Computed values

## SiH3(NMe2) adsorbed on bare wurtzite ZnO(10-10), undissociated, 0.75 molecules/nm²
r2SCAN+rVV10 results
remark: at best metastable, as a reacted form is lower in r2SCAN+rVV10
shortest bond from adsorbate N to surface Zn: 1.99 Å
shortest bond from adsorbate Si to surface O: 1.89 Å
largest change in Si-N bond length on adsorption: 0.181 Å
largest change in Si-H bond length on adsorption: 0.036 Å
largest change in C-N bond length on adsorption: 0.024 Å

## H interstitial defect in amorphous In2O3, charge +1, hydroxyl O bonded to In at 2.20, 2.21 and 2.62 Å, next O at 1.71 Å from H
r²SCAN results
remark: a learned potential made the glass; this method's wavenumbers just missed their lab check
harmonic O-H stretching frequency: 3140 cm-1
r(O–H): 0.995 Å
Bader charge of H: 0.61 e

## O vacancy in the vicinity of the a-In3GaZn2O8/a-Al2O3 interface, distance to interface 1 = 3.9 Å, in a-In3GaZn2O8, nearest neighbors 1 × Ga, 2 × In, 1 × Zn
TASK results
remark: one site in one model; shallow levels aren't counted; the defect moves or rebonds away from this site; a lower structure may be missing
stable charge state q for any EF in the a-In3GaZn2O8 gap: 2 e

## InGaZnO4 (indium gallium zinc oxide) (No. 10), Sb replacing Ga, Ga and Zn ordered in rows, charge +1, spin 1/2, about Cs symmetry, nucleus: In with 6 O at 2.15 to 2.27 Å, 3.78 Å from the atom with the most spin
DD-PBE0 on HSE06 geometries results
remark: this charge is never the stable one; the isotropic part lacks core polarization
indium-115 isotropic HFC constant: 65.7 MHz
axial component of the ¹¹⁵In hyperfine tensor, (A∥ − a_iso)/2: 2.46 MHz